Task: estimate the rev-vdW-DF2 result for SiHCl2 adsorbed on Si-terminated t-WSi2(112) (remark: some starts fell apart, so it may be short-lived).
Answer: adsorbate net charge from Bader charge analysis -0.18 e, ΔΦ upon adsorption (1 adsorbate per 1.24 nm²) 0.25 eV and harmonic ν_max of the adsorbate 2146 cm⁻¹

Q: What does r²SCAN+rVV10 give for dichloro(tetramethylethylenediamine)cobalt adsorbed on hydroxylated α-Al2O3(0001), with 15.3 bridging OH per nm² (associative (non-dissociative) adsorption at 0.73 nm⁻²)?
A: The Q_Bader(adsorbate), net is 0.04 e, the vacuum level shift upon adsorption is -1.11 eV and the absolute Hirshfeld spin moment of the adsorbate is 2.95 μ_B.

Q: What does rev-vdW-DF2 give for CH3CCHCCH adsorbed on Co/Si-terminated CoSi(100)?
A: The adsorbate net charge from Bader charge analysis is -2.04 e, the ΔΦ upon adsorption (1 adsorbate per 1.17 nm²) is -0.44 eV and the harmonic ν_max of the adsorbate is 3000 cm⁻¹.

Q: What does rev-vdW-DF2 give for the BN(C(CH3)(NCH(CH3)2))(CH(CH3)2)/Cu(111) adsorption system?
A: The adsorbate net charge from Bader charge analysis is -0.02 e, the ΔΦ upon adsorption (1 adsorbate per 1.41 nm²) is -1.35 eV and the harmonic ν_max of the adsorbate is 3133 cm⁻¹.

Task: estimate the r²SCAN+rVV10 result for COS adsorbed on α-cristobalite SiO2(101) with 2.4 OSiMe3 and 2.4 OH per nm² (coverage 0.61 per nm², intact) (remark: one of several forms of this termination; at best metastable, as a reacted form is lower in r2SCAN+rVV10).
Answer: Q_Bader(adsorbate), net 0.01 e and vacuum level shift upon adsorption 0.12 eV

Q: What does r²SCAN+rVV10 give for atomic N on bare beta-Ga2O3(010) (coverage of 0.73 nm⁻²) (remark: the surface is metastable, as it has a lower form; a bond of the surface opens)?
A: The Q_Bader(adsorbate), net is -0.47 e, the vacuum level shift upon adsorption is 0.08 eV and the absolute Hirshfeld spin moment of the adsorbate is 0.61 μ_B.

Task: estimate the rev-vdW-DF2 result for NH3* on O-precovered Rh(111), 9.9 O nm⁻² (1.01 nm² surface supercell) (remark: the layer rearranges into a higher form than its reference, and a lower one may exist; the search may have missed a lower arrangement of the layer).
Answer: adsorbate net charge from Bader charge analysis 0.26 e, work function change upon adsorption, ΔΦ -0.93 eV and harmonic ν_max of the adsorbate 3410 cm⁻¹

Q: What does r²SCAN+rVV10 give for O3/fluorinated m-HfO2(-111) (18.3 F nm⁻²) (associative (non-dissociative) adsorption at 0.76 nm⁻²) (remark: the surface is metastable, as it has a lower form)?
A: The Q_Bader(adsorbate), net is 0.02 e and the vacuum level shift upon adsorption is -0.37 eV.

Q: What does rev-vdW-DF2 give for CH2C(C)CH adsorbed on Al-terminated RuAl(100) precovered with 1.9 tmm per nm² (1.07 nm² cell, tmm: trimethylenemethane)?
A: The adsorbate net charge from Bader charge analysis is -3.01 e, the work function change upon adsorption, ΔΦ is 0.24 eV and the harmonic ν_max of the adsorbate is 3068 cm⁻¹.

Task: estimate the rev-vdW-DF2 result for AlH2(N(CH3)3) adsorbed on Al/Sc-terminated Al3Sc(111).
Answer: adsorbate net charge from Bader charge analysis -0.07 e, ΔΦ upon adsorption (1 adsorbate per 1.16 nm²) -1.16 eV and harmonic ν_max of the adsorbate 3048 cm⁻¹

Q: What does r²SCAN+rVV10 give for Zr(NEtMe)4 adsorbed on β-Si3N4(0001) with 6.0 F and 6.0 NH per nm² (associative (non-dissociative) adsorption at 0.67 nm⁻²)?
A: The Q_Bader(adsorbate), net is 0.05 e and the vacuum level shift upon adsorption is -0.13 eV.

Q: What does r²SCAN+rVV10 give for MoO2Cl2 adsorbed on silicon (100)-(2×1) terminated with one Cl per dimer atom (associative (non-dissociative) adsorption at 0.85 nm⁻²) (remark: at best metastable, as a reacted form is lower in r2SCAN+rVV10)?
A: The Q_Bader(adsorbate), net is -0.01 e and the vacuum level shift upon adsorption is 0.32 eV.

Q: What does rev-vdW-DF2 give for cyclo[CH(SiI)CHCHCHCH] adsorbed on Si-terminated C54-TiSi2(111) (remark: some starts fell apart, so it may be short-lived)?
A: The adsorbate net charge from Bader charge analysis is -0.22 e, the ΔΦ upon adsorption (1 adsorbate per 1.36 nm²) is -0.27 eV and the harmonic ν_max of the adsorbate is 3144 cm⁻¹.

Q: What does r²SCAN+rVV10 give for BuNH2 adsorbed on bare TiN(100) (associative (non-dissociative) adsorption at 0.86 nm⁻²)?
A: The Q_Bader(adsorbate), net is -0.01 e and the adsorption-induced work function change is -0.65 eV.

Q: What does r²SCAN+rVV10 give for SiMe4 adsorbed on Ru(0001), with a quarter layer of O in hcp hollows (2×2) (associative (non-dissociative) adsorption at 0.99 nm⁻²)?
A: The Q_Bader(adsorbate), net is 0.08 e and the adsorption-induced work function change is -0.68 eV.

Task: estimate the rev-vdW-DF2 result for Hf(N(CH3)2) adsorbed on Hf/N-terminated HfN(100) (remark: the program warned about an electronic state).
Answer: adsorbate net charge from Bader charge analysis -0.04 e, ΔΦ upon adsorption (1 adsorbate per 1.03 nm²) -0.12 eV and harmonic ν_max of the adsorbate 2987 cm⁻¹